Simulation summary

Sr4F9 [I4/mmm] by DFT-r2SCAN (remark: has imaginary modes) => frequency of the most unstable phonon mode -174 cm-1